Computed values

formula; symmetry; case; functional; change of the net moment by a vacancy [μB]
BiScO4 (bismuth scandium oxide); P2/c; neutral vacancy on the scandium sublattice; r²SCAN; 1
ScAu2In; Fm-3m; neutral Au vacancy; r²SCAN; 0.00
Ag1 Al1 O8 Si3; P-1; neutral vacancy on the oxygen sublattice; r²SCAN; 0.00
TlCuHfSe3 (thallium copper hafnium selenide); Cmcm; neutral vacancy on the selenium sublattice; r²SCAN+rVV10; 0.00